{"compound": "α-quartz SiO2", "space_group": "P3221", "system": "interstitial F next to interstitial H, charge -1, spin 1/2, about C1 symmetry, nucleus: O with 2 Si at 1.61 Å, 2.31 Å from the atom with the most spin", "method": "HSE06", "remark": "this charge is never the stable one", "p contribution to the site's PAW-sphere spin magnetisation [electrons]": 0.019}
{"compound": "monoclinic HfO2", "space_group": "P21/c", "system": "interstitial Fe, charge -1, spin 1/2, about C1 symmetry, nucleus: O with 4 Hf at 2.18 to 2.26 Å and 1 Fe at 2.20 Å, 2.2 Å from the atom with the most spin", "method": "HSE06", "p contribution to the site's PAW-sphere spin magnetisation [electrons]": 0.024}